compound; space group; system; functional; result
C15 TaCr2; -; point defect Bi_{Ta}, on 1 of 8 sublattice sites; LAK; substitution energy 3.14 eV
monoclinic Ba2CoN2(010) surface; C2/m; t_film = 11.2 Å; HISS; largest local spin magnetic moment μ_spin 1.996 μ_B
cubic Ti3SnC; Pm-3m; -; DFT (LDA); density of states N(E) averaged over approximately EF ± 0.4 eV 1.099 states/eV per atom
cubic Ca3InO; Pm-3m; point defect Cd_{Ca}, on 1 of 21 sublattice sites; DFT-r2SCAN; "average distance from the dopant site to its 2 nearest neighbors 2.837 angstrom; ΔV_atom/V_atom -0.440 %"
Hf2ZrTiTe8; -; point defect Va_{Te} (q = 0) (next to 2 Hf and 1 Ti) in a sheet, periodic cell with 36 atoms; DFT-r2SCAN; work function 4.69 eV
Hf6MnSn2; P-62m; -; DFT-r2SCAN; density of states N(E) averaged over approximately EF ± 0.4 eV 0.791 states/eV per atom
GdPdBi; -; (110) film, with a thickness of about 12 Å; DFT-HSE06; net spin moment 2.34 μ_B/atom
monoclinic Ba2Pt6SnGe; C2/m; point defect Ge_{i} (q = 0), periodic cell with 30 atoms; BLYP; density of states N(E) averaged over approximately EF ± 0.4 eV 0.395 states/eV per atom